DFT results

Crystal  System  Method  Remark  Result
amorphous SiO2 with 4.1 OH per nm²  etch step (*O)SiF3 + H2O(g) → *OH + SiF3(OH)(g) (H2O breaking the last Si-O back bond; once the site has reacted with 1 HF), at a site where one Si atom starts bonded to F at 1.56, F at 1.57, F at 1.57, O at 1.59 Å, 1.45 nm² cell  r2SCAN+rVV10  one patch of a glass that a learned potential made; one site of one small amorphous model; the surface is metastable, as it has a lower form  Bader charge of the reacting Si atom at the transition state 3.38 e; Bader charge of the reacting H atom at the transition state 0.66 e
amorphous Ga-Zn-O with Ga:Zn = 1:5  O atom (bonded to 2 Ga and 2 Zn; 3.49 Å from the defect) at an O vacancy (charge 0; the missing O was bonded to 1 Ga and 2 Zn; nearest metals Ga at 1.6 Å, Zn at 1.6 Å, Zn at 1.7 Å, Zn at 3.2 Å and Ga at 3.3 Å)  r2SCAN  such values missed their lab check; a learned potential made the glass  quadrupole coupling C_Q of ¹⁷O -1.89 MHz; field-gradient asymmetry η 0.42
fcc Cu(111) with one substitutional Al atom per cell in its top layer  A = 89 Å² per surface cell  LAK + Boltzmann transport  the same calculation in r2SCAN missed its lab check  diffuseness 1 - p of electron scattering (share of drift momentum lost, 0 if specular) 0.325; added resistivity times thickness per surface of a thick film 3.81 μΩ cm nm; diffuse-scattering cross-section per defect 10.8 Å²; rise in resistivity times thickness over the clean surface's, scaled to one defect per nm² 1.26 μΩ cm nm
elementary step CCCHO* + * → CHCC* + O* on Mo(111)  -  harmonic transition-state theory on rev-vdW-DF2  this method missed its lab check on barriers  log10 of the forward rate constant in s⁻¹ (200 °C) 8.5; log10 of the forward rate constant in s⁻¹ (300 °C) 9.4; log10 of the forward rate constant in s⁻¹ (400 °C) 10.0; log10 of the backward rate constant in s⁻¹ (300 °C, per site at unit coverages) 0.5
Cu2O(100) with 5.6 bridging OH per nm² (a model of copper's native oxide)  reaction Ru(EtCp)2 → C14H17Ru* + H* (by C-H scission, and then H2O leaves to the gas; Ru(EtCp)2 = bis(ethylcyclopentadienyl)ruthenium) at a full inhibitor layer of (dimethylamino)trimethylsilane (bound by SiMe3(NMe2) + H* → SiC3H9* + C2H7N; 2.8 per nm²), 1.43 nm² cell  optB88-vdW//r2SCAN+rVV10  not checked against measurements; a surface atom is drawn up, over an unknown barrier  reaction energy (from the separated reactants to the adsorbed products) 1.55 eV; reaction energy (from the separated reactants to the separated products) 2.86 eV
(Zn, Ta) co-doped layered hexagonal GaN with 4.17% Zn and 2.08% Ta on the cation sites, layers held flat  σ = 0, single SQS configuration, Ga45Zn2TaN48  PBEsol  not checked against measurements  energy relative to the wurtzite phase 422.2 meV per formula unit
reaction Si2H6(g) → 2 Si(s) + 3 H2(g)  -  rev-vdW-DF2  not checked against measurements  electronic reaction energy -0.58 eV; reaction free energy with each gas at 1 bar (200 °C) -1.56 eV; reaction free energy with each gas at 1 bar (300 °C) -1.74 eV; reaction free energy with each gas at 1 bar (400 °C) -1.92 eV
NiSi(010) (clean surface, Pnma indexing, b = shortest axis)  surface Si atom (bonded to H, 4 Ni and Si; 0.1 Å below the adsorbate-free surface's top heavy atom) beside intact adsorbed SiH3Cl, surface coverage 0.89 nm⁻²  PBEsol ΔSCF on r2SCAN+rVV10 geometries  its lab check passed, but had no case like this; the thin slab distorts; the surface is metastable, as it has a lower form; partly dissociated, with a bond stretched by over 18%; at best metastable, as a reacted form is lower  core-level Si 2p3/2 binding energy (from the Fermi level, calibrated to one measured line) 99.77 eV; core-level Si 2p3/2 binding-energy shift (relative to the substrate's own line) 0.01 eV